{"formula": "CdSnAsP", "sg": "I2_12_12_1, no. 24", "case": "O atom occupying an As lattice site, optimal growth conditions for forming the defect", "xc": "r2SCAN+rVV10 with HSE06 band edges", "remark": "further charges may be stable", "defect formation energy at the valence band maximum (q = +1) [eV]": 1.36, "defect formation energy at the valence band maximum (q = 0) [eV]": 2.02, "defect formation energy at the valence band maximum (q = -1) [eV]": 2.55}